Computed values

At the GGA-PBEsol level, a neutral Pᵢ center in Al₂NP (P4̄m2, #115) (32-atom cell, from the pure elements) shows a formation enthalpy of 1.68 eV.
According to SevenNet-l3i5 (machine-learned potential), Ti₃VN₄ (Pm3̄m, #221) has an average volume per atom of 9.5 A^3/atom.
At the HSE level, a Cs_{Ba} center in BaPt₄Si₄ (I4/m, #87) (1 in 4) shows a DOS near EF (about ±0.4 eV) of 0.151 states/eV per atom.
At the vdW-DF-C09 level, CrRh₈(100) (I4/mmm, #139) (8.0 Å film) shows a DOS near EF (about ±0.2 eV) of 1.245 states/eV per atom.
According to r²SCAN, a neutral V_{Nb} center (site 1 of 5) in Nb₁₂PtSn₃ (Pmmm, #47) (32-atom cell, from the pure elements) has a formation enthalpy of 2.35 eV.
According to HSE06+D3, a two-dimensional crystal of InGaTe₂ (P3̄m1, #164) (1 layer) (remark: doubtful) has a conduction band minimum below the vacuum level of 3.74 eV.
According to MS0, As substituting for Se (site 1 of 4) in Ti2Sn3S6Se4 (P3m1) (1 in 12) (remark: doubtful: it includes the strain energy of another functional's geometry) has a substitutional energy of 1.63 eV.
According to SOGGA, a Rb_{Ba} center in BaFeO₃ (Pm3̄m, #221) (1 in 7) (remark: doubtful: it includes the strain energy of another functional's geometry) has a substitutional energy of 4.53 eV.
At the r²SCAN+SOC level, a Mn_{W} center in hexagonal WO₃ (P6/mmm, #191) (1 in 6) (remark: doubtful: the moment doesn't fit the electron count, so bands are partly filled on this k-mesh) shows a total spin magnetic moment of the cell of 4.049 Bohr magnetons, a largest local spin magnetic moment μ_spin of 2.384 Bohr magnetons and a magnitude of the largest atomic orbital magnetic moment of 0.021 Bohr magnetons.
According to r²SCAN+D3(BJ), In₃Ga₃Se₄Te₂ (Cm, #8) has an electron band mass of 0.14 m₀.
At the LDA level, a Ga_{Si} center in YMo₂Si₂C (P4/mmm, #123) (1 in 16) (remark: doubtful: it includes the strain energy of another functional's geometry) shows a substitutional energy of 0.28 eV.
At the SevenNet-l3i5 (machine-learned potential) level, Zr₅TiTa₂N₂ (I4/mmm, #139) shows a bulk elastic modulus of 134 GPa.
At the GGA-PBEsol level, Rb₂GeBr₂I₂ (I4/mmm, #139) shows an average volume per atom of 38.1 A^3/atom.
At the PET-OMat-S+D3(BJ) (machine-learned potential) level, CaSn₂S₅ (Pmmn, #59) shows an average volume per atom of 26.0 A^3/atom.
At the r²SCAN+SOC level, Hf₄TaN₄(001) (I4/m, #87) (9.1 Å film) shows a surface energy σ of 1.76 J/m^2.
According to mTASK, PaCl₄ (I4₁/amd, #141) has a magnetic moment per atom of 0.20 μ_B/atom.
At the HSE12s level, a Cu_{In} center in Pd₃In (Pm3̄m, #221) (12.5% Cu) shows a DOS near EF (about ±0.4 eV) of 0.533 states/eV per atom.
At the HSE06+D3(BJ) level, a neutral V_{Se} center (site 2 of 4) in TaSn₂S₂Se₄ (P3m1, #156) (36-atom cell, from the pure elements) (remark: doubtful: it includes the strain energy of another functional's geometry) shows a formation enthalpy of 1.91 eV.
At the r²SCAN+D3(BJ) level, MoVS3Se (P1) shows a DOS near EF (about ±0.4 eV) of 0.506 states/eV per atom.
At the r²SCAN+rVV10 level, a two-dimensional crystal of BeTlSbCl₆ (P3, #143) (1 layer) shows a formation enthalpy of -1.17 eV/atom.
At the r²SCAN level, a neutral Oᵢ center in HfMoAs (P31m, #157) (27-atom cell) shows a DOS near EF (about ±0.4 eV) of 0.373 states/eV per atom.
At the r²SCAN level, a neutral Hf_{Ge} center in HfIrGe (P6₃mc, #186) (36-atom cell) shows a DOS near EF (about ±0.4 eV) of 0.481 states/eV per atom.
At the HSE level, HfVO₄ (P2/c, #13) shows a minimum interatomic distance of 1.804 Å.
According to GGA-PBEsol, a film, in (101̄0) orientation, of MgYTl (about 13 Å thick, with Au for the outermost Tl) has a work function Φ of 3.12 eV.
At the r²SCAN level, WAs (I4₁md, #109) shows a cell parameter a of 3.356 Å, a unit-cell parameter c of 11.54 Å, a volumetric mass density of 13.22 g/cm3, a mean NN distance of 2.555 Å and a minimum interatomic distance of 2.555 Å.
According to GGA-PBEsol, a neutral Ag_{Na} center in NaAgC₂ (P4/mmm, #123) (32-atom cell, from the pure elements) has a formation enthalpy of 2.39 eV.
At the r²SCAN+D3(BJ) level, an Ir_{Ru} center in Sr₂CaRuO₆ (P2₁/c, #14) (1 in 4) (remark: doubtful: it includes the strain energy of another functional's geometry) shows a substitutional energy of 0.52 eV.
At the PBEsol+DMFT level, SrPdNiSb₂ (P4/nmm, #129) shows a maximum PM-phase persistent d-shell moment of 0.099 Bohr magnetons, a largest instantaneous d-shell moment m_inst of 0.965 Bohr magnetons and a quasi-particle mass in units of the bare band mass of 1.266.
At the GGA-PBEsol level, a Be_{Mg} center in MgHg₂Zn₂Se₅ (I4̄m2, #119) (1 in 5) shows a substitutional energy of 0.91 eV.
At the HSE level, avogadrite (KBF4) (Pnma) shows a calculated lowest direct band-gap energy E_dir of 10.30 eV.
At the HSE level, Sc substituting for Ti (6-fold site) in Ti2Co (Fd-3m) (1 in 16) (remark: doubtful: the average over energy may be far from the value at the Fermi level itself, and can even change the other way) shows a DOS near EF (about ±0.4 eV) of 0.679 states/eV per atom.
According to SOGGA, A15 Mo₃Ir has a DOS near EF (about ±0.4 eV) of 1.066 states/eV per atom.